crystal  space group  functional  maximum on-site magnetic moment [μB]  magnetization [T]  FM stabilisation energy against the most favourable competing order [meV per magnetic atom]
NiCo(CN₂)₂  P6̄m2  r2SCAN+rVV10  2.43  0.00  -126.7